r²SCAN gives a (110)-oriented alpha-CoC4N6 surface (N termination above 2 C) a surface energy of 0.14 J/m2. r2SCAN+U predicts that the (110) surface plane of natalyite (NaVSi2O6) (O termination above VO) has a surface energy of 1.01 J/m2.